Calculated properties

## initially clean Cu(110) after adsorption of 11.2 Br atoms per nm², removal of one surface atom as CuBr(g), surface unit cell of 0.72 nm²
r2SCAN+rVV10 results
remark: not checked against measurements; a rebuilt layer, which a real surface needn't reach; an upper bound
removal energy of the most easily removed site found, with surface species providing any ligands: 3.19 eV

## 0.25 ML O(hcp)-(2×2)/Ru(0001) + 11.9 F(ads) per nm², removal of one surface atom as RuF3(g), surface unit cell of 1.01 nm²
RPBE//r2SCAN+rVV10 results
remark: not checked against measurements; a rebuilt layer, which a real surface needn't reach; an upper bound
removal energy of the most easily removed site found, with surface species providing any ligands: 2.71 eV

## initially clean Al(110) after adsorption of 1.1 I atoms per nm², removal of one surface atom as Al(g), surface unit cell of 0.90 nm²
rev-vdW-DF2//r2SCAN+rVV10 results
remark: not checked against measurements; an upper bound
removal energy of the most easily removed site found, with surface species providing any ligands: 3.43 eV

## hydroxylated monoclinic HfO₂(-111) with 2.3 × 10¹⁴ terminal and 2.3 × 10¹⁴ bridging OH cm⁻², after adsorbing 3.1 × 10¹⁴ HF cm⁻², removal of one surface atom as H2O(g), surface unit cell of 1.31 nm²
RPBE//r2SCAN+rVV10 results
remark: not checked against measurements; an upper bound
removal energy of the most easily removed site found, with surface species providing any ligands: 0.42 eV

## fluorinated (0001) face of wurtzite-phase ZnO carrying 5.6 bridging fluorine atoms per square nanometer, after adsorbing 3.7 molecules of HF per square nanometer, removal of one surface atom as H2O(g), surface unit cell of 1.08 nm²
HSE06//r2SCAN+rVV10 results
remark: not checked against measurements; a rebuilt layer, which a real surface needn't reach; an upper bound; the polar slab has an unscreened field
removal energy of the most easily removed site found, with surface species providing any ligands: 1.90 eV

## initially unpassivated, dimerized silicon (100) in the buckled p(2×2) structure, after adsorbing 6.8 fluorine atoms per nm², removal of one surface atom as SiF(g), surface unit cell of 1.18 nm²
r2SCAN+rVV10 results
remark: not checked against measurements; an upper bound
removal energy of the most easily removed site found, with surface species providing any ligands: 6.08 eV

## initially bare RuAl(110), after adsorbing 12.0 O per nm², removal of one surface atom as RuO4(g), 1.00 nm² cell
RPBE//r2SCAN+rVV10 results
remark: not checked against measurements; a rebuilt layer, which a real surface needn't reach; an upper bound; r2SCAN+rVV10's magnetism here may be an artefact; this coverage is unstable against its neighbours, or a lower structure was missed
removal energy of the most easily removed site found, with surface species providing any ligands: 9.67 eV

## Si0.5Ge0.5(100)-(2×1), with one Cl on each dimer atom, after adsorbing 1.6 O per nm², removal of one surface atom as GeCl(g), 1.23 nm² cell
rev-vdW-DF2//r2SCAN+rVV10 results
remark: not checked against measurements; a rebuilt layer, which a real surface needn't reach; an upper bound; one random arrangement of the alloy
removal energy of the most easily removed site found, with surface species providing any ligands: 3.93 eV

## initially bare TiN(111), ending in Ti, after replacing 3.2 N per nm² by 3 Cl each, removal of one surface atom as TiCl4(g), surface unit cell of 0.93 nm²
rev-vdW-DF2//r2SCAN+rVV10 results
remark: not checked against measurements; an upper bound; r2SCAN+rVV10's magnetism here may be an artefact
removal energy of the most easily removed site found, with surface species providing any ligands: 7.67 eV

## AlN(10-10), with one OH on each top Al and one H on each top N, after adsorbing 2.2 HCl per nm², removal of one surface atom as NH3(g), surface unit cell of 0.93 nm²
RPBE//r2SCAN+rVV10 results
remark: not checked against measurements; a rebuilt layer, which a real surface needn't reach; an upper bound; the starting surface has a lower form
removal energy of the most easily removed site found, with surface species providing any ligands: 1.19 eV

## HBr-treated amorphous InGaZnO₄ (bare before treatment, 7.7 HBr/nm² adsorbed), removal of one surface atom as InBr3(g), surface unit cell of 1.16 nm²
rev-vdW-DF2//r2SCAN+rVV10 results
remark: not checked against measurements; a rebuilt layer, which a real surface needn't reach; an upper bound; one patch of a glass that a learned potential made
removal energy of the most easily removed site found, with surface species providing any ligands: 1.90 eV